[r2SCAN molecular dynamics] SiO₂, PKA on the O sublattice, α-quartz structure, bonded to 2 Si, 180-atom cell at 0 K, kicked about 3° off [0001], 68° from pointing at a bonded neighbour, on a line that passes 1.2 Å from the O atom 3.0 Å ahead, one trajectory after a recoil of 14.3 eV: residual O vacancy count = 1, residual Si vacancy count = 0.00, number of displaced atoms remaining (interstitial, off-site or antisite) = 2, number of atoms that replaced another atom of the same element = 0.00, final distance of the primary recoil atom from its original lattice site = 3.0 Å